{"compound": "hexagonal InGaO₃", "method": "DFT (r2SCAN)", "formation energy per atom [eV atom⁻¹]": -1.96}